First-principles data

Within r2SCAN+rVV10, (Be, Hf)-codoped AlN in the rocksalt structure (16.7% and 16.7% of cation sites, respectively) (unstressed, disorder represented by a single Al₃₂Be₈Hf₈N₄₈ quasirandom cell) is found to have a volume per cation site of 17.83 Å³.

the gas-phase reaction Ru(EtCp)Et(CO)2 + H2 → Ru(EtCp)H(CO)2 + C2H6 was studied in ωB97M-V//PBE0-D3(BJ) (remark: not checked against measurements), where its reaction enthalpy at 298 K equals -84.9 kJ/mol, its Gibbs energy of reaction at 298 K and 1 bar equals -97 kJ/mol, its Gibbs energy of reaction at 500 K and 1 bar equals -106 kJ/mol and its Gibbs energy of reaction at 700 K and 1 bar equals -113 kJ/mol.

Within RPBE at r2SCAN's lattice, the (Oᵢ + Ta_Hf) complex in monoclinic ordered Hf₀.₅Zr₀.₅O₂ (#7) (polar orthorhombic phase, Hf and Zr in alternate (001) planes, charge +1, at a 3-fold site of O, C1 symmetry, local vibrational mode: the only one, mainly a stretch of O-O) (remark: its lab check passed, but had no case like this) is found to have a harmonic wavenumber of 904 cm-1.

a free-standing (110) film of 8 cation layers cut from polar orthorhombic (Pca21) ZrO2 (polar axis c, with 1 × (O replaced by NH) on each face per 37 Å² cell) was studied in r2SCAN+rVV10 (remark: not checked against measurements; sensitive to the arrangement of H; the k-mesh can miss a band edge), where its ionisation energy (mean of both faces) equals 5.52 eV, its electron affinity (mean of both faces) equals 1.72 eV and its calculated band gap (counting any surface states) equals 3.79 eV.

One H atom captured by the Si monovacancy in orthorhombic Rh1 Si1 (#62) was studied in r2SCAN meta-GGA (remark: not checked against measurements), where its log10 of the vacancies per host atom needed to trap half of the H (100 °C) equals -15.8, its log10 of the vacancies per host atom needed to trap half of the H (400 °C) equals -8.8 and its log10 of the vacancies per host atom needed to trap half of the H (800 °C) equals -5.5.

Hᵢ in beta-Si₃N₄ (spin magnetic moments of 1 and 0 μB in charge states 0 and -1, respectively, metastable in charge state -1) was studied in HISS (remark: one charge is never the lowest (negative U); such values missed their lab check), where its relaxation energy (charge 0, from the geometry of charge -1) equals 2.38 eV and its relaxation energy (charge -1, from the geometry of charge 0) equals 1.61 eV.

the third intermediate in the aqueous cleavage of the Si-N bond of Si(SiH3)(NH2)2-NHSiH3 (a cluster model of silicon-rich nitride) by water (3 further explicit waters, in pure water, associative path; at this point: adduct) was studied in ωB97M-V/SMD//B3LYP-D4, where its Si-N Wiberg bond order (bond to the leaving group) equals 0.35, its intrinsic atomic orbital charge on the central Si equals 1.38 e, its intrinsic atomic orbital charge on the leaving N equals -0.94 e and its Si-O Wiberg bond order (new bond) equals 0.90.

H-terminated Si(110) (one H per top Si atom) with 0.8 HF per nm² adsorbed (simulation cell with a 1.25 nm² cross-section parallel to the surface) was studied in rev-vdW-DF2//r2SCAN+rVV10 (remark: a rebuilt layer, which a real surface needn't reach; r2SCAN+rVV10 missed its lab check on level shifts), where its shift of the vacuum level from the unmodified surface (against the potential deep in the slab) equals 0.30 eV.

Within scalar-relativistic LDA, a neutral C atom interacting with a neutral Pb atom in vacuum (lowest electronic state found, relative to the separated-atom limit) (remark: not checked against measurements) is found to have an interaction energy (0.5 Å apart) of 803.5 eV, an interaction energy (0.6 Å apart) of 451.2 eV and an interaction energy (0.7 Å apart) of 260.9 eV.

Within r2SCAN-D4//ωB97X-D3(BJ), gaseous acnac (name: the neutral radical of the 4-methylamino-3-penten-2-onato ligand) (remark: this method's mean absolute error is over its lab check's limit) is found to have an adiabatic electron affinity of 2.23 eV.

Within ωB97X-D3(BJ), gaseous HfO2⁻ (doublet, anion of: hafnium dioxide) is found to have a Hf-O distance (center to ligand) of 1.820 Å and a O-Hf-O angle of 114 degrees.

Lu-doped rocksalt GaN with 8.33% of the cation sites substituted (unstressed, disorder represented by a single Ga₄₄Lu₄N₄₈ quasirandom cell) was studied in r2SCAN meta-GGA (remark: the same calculation in HSE06 missed its lab check), where its calculated band gap (counting any defect levels) equals 1.07 eV.

Within LAK on r2SCAN geometries, a Zn atom (bonded to 3 O; to 4 O without the defect; 2.72 Å from the defect) at interstitial H (charge -1; as a hydroxyl; nearest metals In at 2.6 Å, In at 2.6 Å, Zn at 2.7 Å, In at 2.7 Å and Zn at 2.7 Å) in amorphous oxide of In and Zn in the atomic ratio 1:1 (remark: such values missed their lab check; a learned potential made the glass; the structure isn't a minimum in HSE06; it may ionize in a larger cell; metals trap two of the electrons, and in HSE06 such forms are almost never as stable as charge +1; includes a lasting rearrangement of the glass) is found to have a quadrupole coupling C_Q of ⁶⁷Zn of 50.7 MHz.

Within transition-state theory on optB88-vdW//r2SCAN+rVV10, the reaction Hf(NMe2)4 → Hf(NMe2)3* + NMe2* (Hf(NMe2)4 = tetrakis(dimethylamido)hafnium) at a full inhibitor layer of 2,2,6,6-tetramethyl-3,5-heptanedione (enol) (bound by Hthd → C11H19O2* + ½ H2; 1.3 per nm²) on W (110), bare (1.48 nm² supercell, gas pressure 10 Pa) (remark: not checked against measurements; the product can fall back, so it assumes a further step that takes 1 s; with estimated vibrations) is found to have a log10 of the net rate per site in s⁻¹, ignoring competing reactions (150 °C) of -19.8, a log10 of the net rate per site in s⁻¹, ignoring competing reactions (250 °C) of -19.8 and a log10 of the net rate per site in s⁻¹, ignoring competing reactions (350 °C) of -19.8.

Within PBEsol ΔSCF on r2SCAN+rVV10 geometries, a Cr atom (in C5CrO5; bonded to 5 C, and to 2 Cu of the surface) of reacted Cr(CO)6 (split into C5CrO5 (on Cu) and CO (on Cu)) on bare (111)-oriented copper surface (θ = 1.14 nm⁻²) (remark: its lab check passed, but had no case like this; its calibration, in a metal, may not carry over; other products may be lower; less sure for a transition metal in a compound) is found to have a core-level Cr 2p3/2 binding energy (from the Fermi level, calibrated to one measured line) of 574.31 eV.

Within r2SCAN+rVV10//rev-vdW-DF2, cyclo[C(CH₃)CH₂CH₂CH₂CH₂CH](ads) on Mo(110) (remark: the same calculation in rev-vdW-DF2 missed its lab check) is found to have an adsorption energy (negative if bound) of -1.78 eV and a formation energy (against CH4(g) and H2(g)) of 4.67 eV.

Within DFT (PBEsol), Cᵢ in hcp Ru (#194) (lowest-energy state along the hop path) (remark: a rival form or path lies close; this method missed its lab check) is found to have a relaxation volume of 7.7 Å³.

Within transition-state theory on r2SCAN+rVV10, the etch step CH3F(g) → CH3 (on 1 O) + F (on 1 Ti) (CH3F breaking its C-F bond) on bare r-TiO₂(110) (r = rutile) (simulation cell with a 1.15 nm² cross-section parallel to the surface) (remark: not checked against measurements; sensitive to the slab's thickness) is found to have a log10 of the rate of crossing the barrier in s⁻¹ (from the gas at 1 Torr, per free site, 250 °C) of -8.7, a log10 of the rate of crossing the barrier in s⁻¹ (from the gas at 1 Torr, per free site, 600 °C) of -4.4, a log10 of the rate constant of crossing the barrier in s⁻¹ (from the adsorbed state, 25 °C) of -17.8, a log10 of the rate constant of crossing the barrier in s⁻¹ (from the adsorbed state, 250 °C) of -5.1 and a log10 of the rate constant of crossing the barrier in s⁻¹ (from the adsorbed state, 600 °C) of 1.7.

Within r2SCAN ΔSCF on r2SCAN+rVV10 geometries, a C atom (in C5H5; bonded to H and 2 C, and to Co of the surface; one of 5 alike) of reacted MgCp2 (split into C5H5Mg (on Co) and C5H5 (on Co)) on bare (0001)-oriented cobalt surface (θ = 1.19 nm⁻²) (remark: not checked against measurements; other products may be lower) is found to have a core-level C 1s binding-energy shift (relative to C bonded to H, 2 C and Mg in gaseous MgCp2, after adding the adsorbate-free surface's work function) of -1.00 eV, an initial-state part of the C 1s shift (relative to C bonded to H, 2 C and Mg in gaseous MgCp2, after adding the adsorbate-free surface's work function) of 1.91 eV and a final-state (screening) part of the C 1s shift (relative to C bonded to H, 2 C and Mg in gaseous MgCp2, after adding the adsorbate-free surface's work function) of -2.91 eV.

tetragonal (P42/nmc) HfO2 with Ce on 6.25% of the cation sites (stress-free, one quasi-random Hf30Ce2O64 cell) was studied in r2SCAN+rVV10, where its shortest edge of the pseudocubic cell equals 5.069 Å, its middle edge of the pseudocubic cell equals 5.073 Å and its longest edge of the pseudocubic cell equals 5.192 Å.

A Zn atom (bonded to 4 O; 3.27 Å from the defect) at interstitial H (charge -1; as a hydroxyl; nearest metals In at 2.4 Å, Zn at 2.5 Å, Zn at 2.6 Å, Zn at 2.8 Å and Zn at 2.9 Å) in amorphous oxide of In and Zn in the atomic ratio 1:3 was studied in HSE06 on r2SCAN geometries (remark: such values missed their lab check; a learned potential made the glass; it may ionize in a larger cell; metals trap two of the electrons, and in HSE06 such forms are almost never as stable as charge +1; includes a lasting rearrangement of the glass), where its quadrupole coupling C_Q of ⁶⁷Zn equals 19.3 MHz.

Na_Ga in rhombohedral Ga1 In1 O4 Zn1 (#160) (ordered structure, charge state -2, phonon-carrier scattering neglected, defect concentration 1×10²⁰ cm⁻³, directionally averaged) was studied in r2SCAN + T-matrix and Boltzmann transport (remark: this method missed its lab check on dopants that give free carriers; the defect's scattering is probably a little low; the real, disordered material conducts heat much less well), where its lattice thermal conductivity at 300 K (free paths limited by boundaries to 20 nm) equals 5.12 W/(m K), its lattice thermal conductivity at 300 K (free paths limited by boundaries to 100 nm) equals 8.81 W/(m K) and its lattice thermal conductivity at 300 K (free paths limited by boundaries to 1000 nm) equals 14.7 W/(m K).

A free-standing 0.87 nm diameter [100] nanowire of PtAl (P213) (20 atoms per repeat, as Al10Pt10) was studied in r2SCAN meta-GGA (remark: not checked against measurements), where its excess energy over the bulk crystal (0 K) equals 0.785 eV/atom and its excess energy per nominal surface area (0 K) equals 1.89 J/m².

interstitial O at the coincidence interface of Si-terminated NiSi2(111) with Ti-terminated TiN(111) (one impurity atom per 0.88 nm², near-coincidence match of 7:12 surface cells, in-plane rotation 10.9°, misfit accommodated by straining TiN -2.8% and -2.8%) was studied in DFT (PBEsol) (remark: not checked against measurements; an idealized interface, with no sites tried inside the TiN), where its segregation energy from an interstitial site in bulk NiSi2 (negative if bound) (most stable site) equals -1.89 eV.